phosphorus-doped oxide (PSG) with 1 P per 8 Si (Si32P4O74 cell), reaction P-O + H2S → P-SH + H-O of one molecule with one P-O bond, precursor complex for attack on P bonded to 4 O at one representative 1.55 Å bond, leaving O bonded to 1 P and 1 Si, 152° bond angle at that O by r2SCAN+rVV10 (remark: the glass is a bond-switching model) → r(P_attacked–O_leaving) 1.55 Å, distance between the attacked P and the S of the molecule 3.53 Å, separation between the incoming molecule's S and the transferred H 1.35 Å, r(leaving O···transferred H) 5.23 Å